Calculated properties

PBEsol+D3 gives Mg$_{4}$SeO$_{3}$ (Pm$\bar{3}$m, no. 221) an atomic volume of 12.5 Å3/atom.